- InGaPAs [P3m1]: HSE06+D3(BJ) calculated band gap 0.66 eV
- (100)-oriented Sr2HfTiO6 surface [I4/m], 5.7 Å thick: DFT (PBE) ionization potential 5.32 eV